Calculated properties

PBEsol run on cubic ZrCaO3 (No. 221) finished: lowest optical phonon at the zone centre (negative if imaginary) = -176.7 cm⁻¹